Crystal  Space group  System  Method  Remark  Result  experiment
Al1 Ga5 P6  P3m1  neutral Ga monovacancy (VGa) (site 4 of 5), supercell of 36 atoms  GGA-PBEsol  -  mean radial displacement of the defect's first coordination shell (positive outward) -0.230 Å; largest displacement of a host atom 0.271 Å  -
TiGeO4  I41/a  neutral Ge vacancy, 24-atom cell, from the pure elements  GGA-PBEsol  -  formation energy 10.7 eV  -
CrTaO4  Cmmm  (100) surface, 6.5 Å film  GGA-PBEsol  -  magnetic moment 0.4 Bohr magnetons per atom  -
Ta  Im-3m  (110) surface, 18.5 Å film  optB88-vdW  doubtful: it includes the strain energy of another functional's geometry  E_surf 2.5 J m-2  Ta (Im-3m): mean surface energy = 2.5 J/m² (at the melting point)